Calculated properties

B1WC predicts that a neutral Br vacancy (V_Br) (site 2 of 2) in NaLi2BiBr6 (space group R3) (simulation box of 40 atoms) (remark: doubtful) has a calculated largest eigenvalue gap in the neighborhood of the Fermi level of 1.865 eV.